{"formula": "SrCaY8Th2C15", "sg": "P2/m", "xc": "DFT-PBEsol", "bulk modulus [GPa]": 92}
{"formula": "Ba2NbAs3", "sg": "Pnma", "xc": "r²SCAN+rVV10", "bulk modulus [GPa]": 43}
{"formula": "orthorhombic Ba1 Cu1 Sc1 Se3", "sg": "#63", "xc": "DFT-r2SCAN", "bulk modulus [GPa]": 55}
{"formula": "monoclinic Ag1 Na2 Te6 Y3", "sg": "#12", "xc": "r²SCAN+rVV10", "bulk modulus [GPa]": 40}
{"formula": "hexagonal C1 N4 Zr2", "sg": "#194", "xc": "DFT-r2SCAN", "bulk modulus [GPa]": 170}
{"formula": "rhombohedral B6 C1 P6 Si1", "sg": "#160", "xc": "r²SCAN+rVV10", "bulk modulus [GPa]": 178}
{"formula": "trigonal S1 Se1 Ti1", "sg": "#164", "xc": "r²SCAN+rVV10", "bulk modulus [GPa]": 39}
{"formula": "tetragonal Cd1 Ga1 Ge1 In1 N4", "sg": "#82", "xc": "DFT-r2SCAN", "bulk modulus [GPa]": 166}